{"formula": "potassium cyanate (KOCN)", "sg": "Ima2, No. 46", "xc": "r²SCAN", "density [g cm⁻³]": 2.11, "cohesive energy [eV atom⁻¹]": 5.11}